At the DFT-r2SCAN level, triiron silicide (Fe₃Si) in #139 shows a width of hyperbolic range of 0.00 eV and a mean interband ε2 from 800 to 2500 nm of 49. At the DFT-r2SCAN level, Ca3AuZn3 in C2/m shows a width of hyperbolic range of 0.00 eV and a mean interband ε2 from 800 to 2500 nm of 37. At the DFT-r2SCAN level, intermetallic Sr₂Au₃Ga₆ in #189 shows a width of hyperbolic range of 0.00 eV and a mean interband ε2 from 800 to 2500 nm of 48. According to DFT-r2SCAN, intermetallic CaPdPtIn₅ in #44 has a width of hyperbolic range of 0.00 eV and a mean interband ε2 from 800 to 2500 nm of 41. According to r²SCAN+rVV10, intermetallic Sr₄Pt in #64 has a width of hyperbolic range of 0.00 eV and a mean interband ε2 from 800 to 2500 nm of 31. At the r²SCAN+rVV10 level, the silver palladium telluride AgPd₂Te₄ in #10 shows a width of hyperbolic range of 0.00 eV and a mean interband ε2 from 800 to 2500 nm of 42. According to DFT-r2SCAN, intermetallic Zr₂Nb₂Rh in #139 has a width of hyperbolic range of 0.00 eV and a mean interband ε2 from 800 to 2500 nm of 57. At the DFT-r2SCAN level, intermetallic Ca₃Zn₈In in #160 shows a width of hyperbolic range of 0.00 eV and a mean interband ε2 from 800 to 2500 nm of 68. According to r²SCAN+rVV10, GeNbS₃ in #62 has a width of hyperbolic range of 0.38 eV and a mean interband ε2 from 800 to 2500 nm of 9.2. At the DFT-r2SCAN level, intermetallic CaYAg₃ in #63 shows a width of hyperbolic range of 0.00 eV and a mean interband ε2 from 800 to 2500 nm of 38. At the DFT-r2SCAN level, intermetallic BaNi₂In₅ in #71 shows a width of hyperbolic range of 0.00 eV and a mean interband ε2 from 800 to 2500 nm of 40. According to DFT-r2SCAN, LiMnTeO6 in P312 has a width of hyperbolic range of 0.00 eV and a mean interband ε2 from 800 to 2500 nm of 4.0.